Q: What does the study of doping limits (r²SCAN+rVV10, against HSE06's band edges) give for Cu4Al20TeS31 (R3m, #160)?
A: The p-type pinning energy relative to the VBM is 1.01 eV, the n-type doping limit below the CBM is 0.54 eV and the lower of the n-type and p-type doping limits is 0.54 eV.

Task: estimate the DFT (r2SCAN) result for Co6GeSi (P-6m2).
Answer: net magnetic moment μ 1.03 Bohr magnetons per atom

Task: estimate the r²SCAN+rVV10 result for Zn3AsTe2 (Cmc21, #36).
Answer: net magnetic moment μ 0.00 Bohr magnetons per atom

Task: estimate the r²SCAN+rVV10 result for NaCaSb (P-62m, #189).
Answer: formation energy -0.96 eV per atom

Q: What does DFT (r2SCAN) give for the (0001) surface of Ru3Pt (R-3m) (remark: on (0001), next to Pt)?
A: The DFT-r2SCAN reaction barrier for H2O dissociation starting from the free molecule and clean surface is 0.98 eV, the dissociation barrier of adsorbed H2O (r2SCAN) is 1.23 eV, the DFT-r2SCAN transition-state energy for bond cleavage in H2O is 0.98 eV and the energy of dissociatively adsorbed H2O with adjacent fragments, using the r²SCAN functional is 0.70 eV.

Task: estimate the r²SCAN+rVV10 result for the (0001) surface of Hf4In2C3 (P-3m1).
Answer: E_surf 0.78 J/m²

Task: estimate the DFT (r2SCAN) result for Li2Mo3Te4 (P-1, #2).
Answer: mass density 6.56 g/cm^3, ΔE vs. competing phases 34 meV per atom and cohesive energy 3.80 eV per atom

Task: estimate the DFT (r2SCAN) result for the (001) face of Ta7B4C6 (C2/m, #12).
Answer: workfunction 6.37 eV

Q: What does r²SCAN+rVV10 give for CoNb4S9 (Cm, #8)?
A: The mean atomic volume is 22.4 Å3/atom.

Experiment gives Na3NbO4 (cubic) a density of 3.83 g/cm³.
Q: What does DFT (r2SCAN) give for trisodium niobate (I-43m, #217)?
A: The mass density is 3.89 g/cm^3, the ΔE vs. competing phases is -102 meV per atom and the cohesive energy is 5.06 eV per atom.

Q: What does DFT (r2SCAN) give for CuZn6AlTe2S6 (Cm, #8)?
A: The formation energy is -0.81 eV per atom.

Task: estimate the DFT (r2SCAN) result for PbBi6O4(PO4)4 (P-1).
Answer: B_0 67 GPa